Calculated properties

a-InGaZnO4, Ga atom (bonded to 4 O; 3.93 Å from the defect) at interstitial H (charge -1; as a hydroxyl; nearest metals Ga at 2.4 Å, Zn at 2.7 Å, In at 2.7 Å, Ga at 2.9 Å and Ga at 3.0 Å) by LAK on r2SCAN geometries (remark: such values missed their lab check; a learned potential made the glass; metals trap two of the electrons, and in HSE06 such forms are almost never as stable as charge +1; includes a lasting rearrangement of the glass) → ⁷¹Ga quadrupole coupling constant (C_Q) 16.0 MHz